Computed values

- IrHfSc (Pnma): r²SCAN L* value 74, CIELAB a* 1, CIELAB b* 4, metric chroma C*ab 4
- ZnIrHfMg (F-43m): r²SCAN unscreened Drude plasma frequency ħω_p 4.82 eV, position of the lowest plasmon resonance 14.06 eV, solar absorptance of an opaque sample 47 %, visible light transmittance of a 10 nm film 40 %, average interband ε₂ between 800 and 2500 nm 23